Calculated properties

Crystal; System; Functional; Remark; Participation of the named motion in the band [%]
hydroxylated (101) face of α-cristobalite SiO2 with 4.9 OH nm⁻² present as single silanols; "band of the torsion of OH bonded to Si (mixed with the rock of CH3 bonded to N; the highest in wavenumber of 3 such; one mode per cell) at the reacting site after the step O-H* + SiMe2(NMe2)2 → O-SiMe(NMe2)2* + CH4, 1.6 nm² cell"; r2SCAN+rVV10; the product may have lower forms; 50
2×1-reconstructed (100) face of silicon with one hydrogen atom chemisorbed on every dimer atom; "band of the rock of CH3 bonded to Si (mixed with the antisymmetric Si-C stretch of CH3 bonded to Si; the 2nd highest in wavenumber of 3 such; 2 modes per cell) at the reacting site after the step Si-H* + SiMe3Cl → Si-SiMe3* + HCl, 1.2 nm² cell"; r2SCAN+rVV10; the product may have lower forms; 57